Computed values

Task: estimate the ωB97X-D3(BJ) result for gaseous Mo(OMe)⁺ (quintet, cation of: methoxomolybdenum).
Answer: Mo-O distance 1.796 Å

Task: estimate the r²SCAN+rVV10 result for wurtzite AlN with Be on 12.5% of the cation sites and Hf on 12.5% of the cation sites (stress-free, one quasi-random Al36Be6Hf6N48 cell, single domain) (remark: not checked against measurements).
Answer: elastic constant C11 348 GPa, elastic constant C12 146 GPa, elastic constant C13 128 GPa, elastic constant C33 284 GPa and elastic constant C44 112 GPa